First-principles data

Task: estimate the GGA-PBEsol result for orthorhombic niobium pentoxide [Cmmm, #65] (+2% uniaxial strain along [001]).
Answer: lattice constant a 3.819 Å, lattice constant b 13.03 Å, lattice constant c 3.931 Å, density 4.513 g/cm³, mean distance to the nearest neighbour 1.939 Å and shortest distance from Nb to its first shell of neighbours 1.896 Å
When unstrained Nb2O5 (phase not stated) is measured, the density is 4.6 g/cm³ (given as specific gravity).

Task: estimate the GGA-PBE result for trigonal MgZnO2 [P3m1, #156].
Answer: lattice constant a 3.300 Å, lattice constant c 5.208 Å, density 4.114 g/cm³, mean distance to the nearest neighbour 1.996 Å, shortest distance from Mg to its first shell of neighbours 1.985 Å and longest distance from Mg to its first shell of neighbours 2.003 Å